First-principles data

At the DFT-LDA level, the (11-20) face of Ti2C (dititanium carbide) (space group R-3m) (4.6 Å slab) shows a density of states within about 0.2 eV of the Fermi level of 1.001 states/eV per atom.
According to DFT (PBE), a two-dimensional (2D) nanosheet of ordered TaSe1.25S0.75 (remark: doubtful: it includes the strain energy of another functional's geometry) has a formation energy of -0.91 eV per atom.